Computed values

## Hf4Se5S3, sheet
DFT-PBEsol results
ionization potential (IP): 5.67 eV